Ag2AuIn in P3m1 | DFT (r2SCAN) (remark: doubtful) | density of states within about 0.2 eV of the Fermi level 0.243 states/eV per atom | mean Fermi velocity 11.78 10⁵ m/s
trigonal Y9In3N2 in P-3m1, trigonal, O_{N}, 1 in 4 | DFT (r2SCAN) | substitution energy -2.06 eV